Simulation summary

According to LDA, Al5In2AsSbP5 in Cm (remark: doubtful: it includes the strain energy of another functional's geometry) has an energy of mixing from In2Al5AsSb6 and In2Al5AsP6 in the P1 structure of 19.29 meV/atom.